DFT results

Formula & Symmetry & Theory & Remark & Result \\
\hline
In$_{0.3125}$Al$_{0.6875}$N/Al$_{0.75}$Ga$_{0.25}$N heterojunction, coherently strained to (0001)-oriented GaN & - & HSE06+SOC & - & ΔE$_{c}$ (Al$_{0.75}$Ga$_{0.25}$N relative to In$_{0.3125}$Al$_{0.6875}$N) 1.16 eV; calculated bandgap of Al$_{0.75}$Ga$_{0.25}$N 4.54 eV \\
La$_{0.5}$Y$_{0.5}$ScO$_{3}$/CaHf$_{0.75}$Ge$_{0.25}$O$_{3}$ heterojunction, coherently strained to (001)-oriented SrTiO$_{3}$ & - & a dielectric-dependent hybrid+SOC & this method failed a lab check: barrier for electrons & ΔE$_{c}$ (CaHf$_{0.75}$Ge$_{0.25}$O$_{3}$ relative to La$_{0.5}$Y$_{0.5}$ScO$_{3}$) -0.341 eV \\
silver (111) on top of MgAl$_{2}$Se$_{4}$ (0001) & - & r²SCAN+rVV10 & this method failed a lab check: work of separation & work of separation W$_{sep}$ 0.414 J m-2 \\
monoclinic bismuth vanadate (010) on top of SnSb$_{2}$Te$_{4}$ (0001) & - & r²SCAN+rVV10 & - & work of separation W$_{sep}$ 0.326 J m-2; minimum atom–atom distance between film and substrate 3.09 Å; interfacial dipole energy 0.375 eV \\
zirconium silicon selenide/single-layer palladium diselenide junction & - & r²SCAN+rVV10 with HSE06 band edges & this method failed a lab check: a barrier's change between two contacts, against spectra & n-SBH 1.22 eV; p-SBH 1.02 eV \\
Pnma Ca2Sn(101) on P-3m1 La2O2Se(01-11) & - & r²SCAN+rVV10 & - & work of separation W$_{sep}$ 0.807 J m-2; minimum atom–atom distance between film and substrate 2.26 Å; interfacial dipole energy 0.484 eV \\
CaGeN$_{2}$ (001)/silicon disulfide (010) junction & - & r²SCAN+rVV10 with HSE06 band edges & - & ΔE$_{v}$ (CaGeN$_{2}$ relative to SiS$_{2}$) 1.51 eV; ΔE$_{c}$ (CaGeN$_{2}$ relative to SiS$_{2}$) 1.64 eV \\
titanium trialuminide (101) on top of Cu$_{2}$HgSiS$_{4}$ (010) & - & r²SCAN+rVV10 & - & minimum atom–atom distance between film and substrate 2.33 Å; interfacial dipole energy -0.273 eV \\
Cs$_{2}$Se$_{3}$ (110)/AgScSe$_{2}$ (0001) junction & - & r²SCAN+rVV10 with HSE06 band edges & - & ΔE$_{v}$ (Cs$_{2}$Se$_{3}$ relative to AgScSe$_{2}$) -0.750 eV; ΔE$_{c}$ (Cs$_{2}$Se$_{3}$ relative to AgScSe$_{2}$) -0.463 eV \\
copper monotelluride (001) on top of aluminum arsenide (110) & - & r²SCAN+rVV10 & - & minimum atom–atom distance between film and substrate 3.01 Å; interfacial dipole energy -0.489 eV \\
cubic zinc sulfide (110) on top of rubidium hydride (100), lattice match 3 & - & r²SCAN+rVV10 & - & work of separation W$_{sep}$ 0.502 J m-2; minimum atom–atom distance between film and substrate 1.58 Å; interfacial dipole energy 1.81 eV \\
YbIn (110) on top of LaPt$_{2}$ (110) & - & r²SCAN+rVV10 & - & work of separation W$_{sep}$ 2.56 J m-2; minimum atom–atom distance between film and substrate 2.66 Å; contact potential difference Φ(YbIn) − Φ(LaPt$_{2}$) 0.307 eV \\
zinc (10$\bar{1}$0)/single-layer MoSSe (Se side down) junction & - & r²SCAN+rVV10 & - & vacuum level shift on adding the 2D layer 0.831 eV \\
gold (111) on top of silicon disulfide (010) & - & r²SCAN+rVV10 & - & minimum atom–atom distance between film and substrate 3.03 Å; interfacial dipole energy 0.856 eV \\
Fm-3m CeO2(110) on P-43m Cu3NbS4(110) & - & r²SCAN+rVV10 & - & minimum atom–atom distance between film and substrate 1.88 Å \\
As2 Au1 & C2/c, No. 15 & r²SCAN & - & V/N 21.9 Å³/atom \\
Al4 Ca1 Fe1 & Pmma, No. 51 & r²SCAN & - & max. atomic moment 1.57 Bohr magnetons; μ_0M_s 0.00 T; absolute spin polarisation at the Fermi level 0.00 %; ferromagnetic stabilization energy relative to the lowest competing magnetic order -12 meV per magnetic atom \\
SRO (100) on boron phosphide (110) & - & r²SCAN+rVV10 with HSE06 band edges & this method failed a lab check: a barrier's change between two metals on one substrate & n-SBH 1.39 eV; p-SBH 0.564 eV \\
δ-NbN (100) on lead chloride (100) & - & r²SCAN+rVV10 with HSE06 band edges & this method failed a lab check: a barrier's change between two metals on one substrate & n-SBH 1.27 eV; p-SBH 2.98 eV \\
P63/mmc Nb2GaC(10-10) on Pnnm PtO2(010) & - & r²SCAN+rVV10 & this method failed a lab check: work of separation & work of separation W$_{sep}$ 4.18 J m-2 \\
lanthanum phosphide (100) on top of bismuth phosphate (10$\bar{1}$0) & - & r²SCAN+rVV10 & - & minimum atom–atom distance between film and substrate 2.35 Å \\
rhombohedral molybdenum disulfide (0001)/tetragonal germanium dioxide (110) junction & - & r²SCAN+rVV10 with HSE06 band edges & - & ΔE$_{v}$ (MoS$_{2}$ relative to GeO$_{2}$) 3.42 eV; ΔE$_{c}$ (MoS$_{2}$ relative to GeO$_{2}$) 1.08 eV \\
chalcopyrite zinc silicon diarsenide & - & r²SCAN+rVV10 & - & shear modulus of elasticity 49 GPa; Young's modulus 121 GPa \\
tetragonal zirconia (001)/Ba$_{3}$TiS$_{5}$ (001) junction & - & r²SCAN+rVV10 with HSE06 band edges & - & ΔE$_{v}$ (ZrO$_{2}$ relative to Ba$_{3}$TiS$_{5}$) -3.20 eV; ΔE$_{c}$ (ZrO$_{2}$ relative to Ba$_{3}$TiS$_{5}$) 0.292 eV \\